1. SrIr₂SnSi (No. 129): r2SCAN volume per atom 19.5 Å³/atom
2. GdCu₂I₅ (No. 15): r2SCAN ρ_calc 5.44 g/cm³, energy relative to competing phases 28 meV atom⁻¹, cohesive energy of the solid 3.15 eV/atom
3. CoOsIr₂ (No. 164): PBEsol site magnetic moment (max.) 1.55 Bohr magnetons, magnetisation μ_0M 0.00 T, absolute value of the spin polarization at E_F 0.0 %, energy of the lowest non-ferromagnetic order relative to the ferromagnetic state -35 meV per magnetic atom
4. ordered Sr₀.₅Ca₀.₅Ru₂As₂ (No. 123): r2SCAN volume per atom 19.0 Å³/atom